Calculated properties

Compound	Symmetry	System	Method	Result
V$_{4}$GaSnC$_{2}$	#187	-	r²SCAN	density of states within about 0.2 eV of the Fermi level 0.609 states/eV per atom
FeRh$_{2}$In	#123	under 12 GPa pressure	vdW-DF2	density of states within about 0.2 eV of the Fermi level 0.764 states/eV per atom; mean Fermi velocity 2.509 10⁵ m/s; spin polarisation near the Fermi level -68.16 %; largest spin moment on one atom 3.172 μB
PtNiGeSi	#25	-	HSEsol	density of states within about 0.2 eV of the Fermi level 0.163 states/eV per atom; mean Fermi velocity 8.185 10⁵ m/s
La7In	Fm-3m	+1.5% uniaxial strain along [110]	r²SCAN	density of states within about 0.2 eV of the Fermi level 1.345 states/eV per atom; energy relative to the unstrained cell 0.529 meV/atom; uniaxial stress, positive in tension 0.435 GPa
Pt6AuBi	Fm-3m	-	SCAN+rVV10	density of states within about 0.2 eV of the Fermi level 0.793 states/eV per atom
TiPd3Zn2	P4/mmm	-	r²SCAN	density of states within about 0.2 eV of the Fermi level 0.378 states/eV per atom; spin polarisation near the Fermi level 25.86 %; largest spin moment on one atom 0.678 μB; Drude plasma energy (mean over directions) 4.769 eV; Drude plasma energy (in the basal plane) 4.522 eV; Drude plasma energy (along c) 5.228 eV
HfZr$_{4}$Cu	#123	-	HSE	density of states within about 0.2 eV of the Fermi level 0.890 states/eV per atom
Cu5In	R32	-	r²SCAN	density of states within about 0.2 eV of the Fermi level 0.283 states/eV per atom; Drude plasma energy (mean over directions) 8.002 eV; Drude plasma energy (in the basal plane) 7.664 eV; Drude plasma energy (along c) 8.640 eV; resistivity times mean free path, ρλ (mean over directions) 8.667 10⁻¹⁶ Ω m²; resistivity times mean free path, ρλ (in the basal plane) 9.348 10⁻¹⁶ Ω m²
MgLaGe$_{2}$	#123	constrained to the MgLaSn$_{2}$ lattice	optPBE-vdW	density of states within about 0.2 eV of the Fermi level 0.600 states/eV per atom; mean Fermi velocity 6.374 10⁵ m/s
cubic trivanadium silicide	-	-	LDA	density of states within about 0.2 eV of the Fermi level 1.548 states/eV per atom
HfZrPtSe6	P3m1	-0.5% biaxial strain in the (0001) plane	LDA	density of states within about 0.2 eV of the Fermi level 0.166 states/eV per atom; energy relative to the unstrained cell 0.598 meV/atom; mean in-plane stress, positive in tension -0.805 GPa
ScY$_{2}$P	#166	-	N12	density of states within about 0.2 eV of the Fermi level 1.494 states/eV per atom; mean Fermi velocity 1.843 10⁵ m/s
LuNi$_{4}$Au	#216	-	LDA	density of states within about 0.2 eV of the Fermi level 1.029 states/eV per atom
GaAl$_{3}$N$_{2}$As$_{2}$	#156	-	HSE	density of states within about 0.2 eV of the Fermi level 0.058 states/eV per atom
TaW$_{5}$	#65	-	HSE	density of states within about 0.2 eV of the Fermi level 0.244 states/eV per atom; shear modulus (Hill average) 143.6 GPa; Young's modulus (Hill average) 373.0 GPa; Poisson's ratio (Hill average) 0.299; longitudinal speed of sound in a polycrystal 5.146 km/s; transverse speed of sound in a polycrystal 2.756 km/s
Ta$_{2}$CO	#156	-	r²SCAN	density of states within about 0.2 eV of the Fermi level 0.139 states/eV per atom; Drude plasma energy (mean over directions) 2.324 eV; Drude plasma energy (in the basal plane) 2.648 eV; Drude plasma energy (along c) 1.476 eV; resistivity times mean free path, ρλ (mean over directions) 48.48 10⁻¹⁶ Ω m²; resistivity times mean free path, ρλ (in the basal plane) 38.04 10⁻¹⁶ Ω m²
K2SnNbO6	Fm-3m	-	SCAN	density of states within about 0.2 eV of the Fermi level 0.507 states/eV per atom
VRuSi	#107	constrained to the MoRuSi lattice	r²SCAN	density of states within about 0.2 eV of the Fermi level 0.786 states/eV per atom; mean Fermi velocity 2.922 10⁵ m/s; Drude plasma energy (mean over directions) 4.059 eV; Drude plasma energy (in the basal plane) 3.718 eV; Drude plasma energy (along c) 4.665 eV; resistivity times mean free path, ρλ (mean over directions) 10.98 10⁻¹⁶ Ω m²
SrPd$_{2}$As$_{2}$	#139	-	HSE12s	density of states within about 0.2 eV of the Fermi level 0.319 states/eV per atom
CuIn$_{2}$	#166	-	GGA-PBEsol	density of states within about 0.2 eV of the Fermi level 0.407 states/eV per atom; mean Fermi velocity 11.59 10⁵ m/s
PtCu$_{2}$Zn$_{3}$	#123	constrained to the PtAu$_{2}$Zn$_{3}$ lattice	r²SCAN	density of states within about 0.2 eV of the Fermi level 0.271 states/eV per atom
Ta$_{2}$NbAsP$_{2}$	#38	uniaxial [001] strain of -2%	HSE	density of states within about 0.2 eV of the Fermi level 0.131 states/eV per atom; energy relative to the unstrained cell 4.722 meV/atom; uniaxial stress, positive in tension -4.940 GPa
Ta$_{3}$Nb$_{4}$	#139	(001) in-plane biaxial strain of -2.4%	MS-B86bl	density of states within about 0.2 eV of the Fermi level 1.408 states/eV per atom; energy relative to the unstrained cell 15.76 meV/atom; mean in-plane stress, positive in tension -6.571 GPa
BaAuZn$_{2}$Sn	#107	-	SG4	density of states within about 0.2 eV of the Fermi level 0.399 states/eV per atom